With r2SCAN+rVV10, we obtain for the band of the antisymmetric stretch of H bonded to B and Si (mixed with the symmetric stretch of H bonded to B and Si; one mode per cell) at the reacting site after the step B2H6(g) → BH3* + BH3(g) (at the two atoms of one dimer (bare Si and bare Si)) on Si(001)-(2×1) slab with the remaining surface sites passivated by hydrogen (2.4 nm² cell) (remark: the product may have lower forms) a harmonic wavenumber of 1258 cm-1 and a harmonic wavenumber with D in place of H of 893 cm-1.